Compound & Symmetry & Case & Method & Result \\
\hline
Ga$_{7}$AlAs$_{8}$ & F$\bar{4}$3m & tantalum at the aluminum position, alloy with an ordered atomic arrangement & DD-RSH-CAM & zero-phonon line energy E$_{ZPL}$ for capture of an electron by the defect with charge +1 1.08 eV; d$_{FC}$ (electron capture, initial charge state +1) 0.09 eV; peak photon energy emitted if electron capture by the +1 charge state is radiative 1.00 eV; FWHM at 300 K of the luminescence from electron capture by a centre of charge +1 0.16 eV \\
rutile GeO$_{2}$ & - & platinum at the germanium position & r2SCAN with HSE06 band edges & zero-phonon line energy E$_{ZPL}$ for capture of an electron by the defect with charge +1 2.78 eV; d$_{FC}$ (electron capture, initial charge state +1) 0.59 eV; mean phonon energy E$_{ph}$ for capture of an electron by the +1 charge state 89 meV; lower-bound estimate of the Huang–Rhys parameter S for electron trapping in charge state +1 6.6; classical ΔE$_{b}$ for nonradiative electron capture at charge +1 2.05 eV; FWHM at 300 K of the luminescence from electron capture by a centre of charge +1 0.55 eV \\